crystal & case & functional & remark & log10 of the net rate per site in s⁻¹, ignoring competing reactions (150 °C) & log10 of the net rate per site in s⁻¹, ignoring competing reactions (250 °C) & log10 of the net rate per site in s⁻¹, ignoring competing reactions (350 °C) \\
\hline
amorphous SiO$_2$ surface bearing 4.1 OH groups per nm² & reaction Mo(CO)6 → Mo(CO)5* + CO at a full inhibitor layer of (dimethylamino)trimethylsilane (bound by SiMe3(NMe2) + H* → SiC3H9* + C2H7N; 2.8 per nm²), less one molecule per cell,, A = 1.45 nm², P = 10 Pa & transition-state theory on r2SCAN+rVV10 & not checked against measurements; one patch of a glass that a learned potential made; the slab has a lower form; with estimated vibrations & -10.1 & -8.2 & -6.8 \\